First-principles data

According to r2SCAN, Rh on Hf's site in monoclinic HfO2 (P21/c) (net spin 3 μB at charge +2 and 2 μB at charge +1) (remark: the same atoms are lower as another defect; the spin is unsure; one charge would lose its carrier to a band; the host also self-traps holes; such energies were too low in their lab check) has an E_abs for hole photoemission to the valence band from q = +2 (vertical) of 0.42 eV.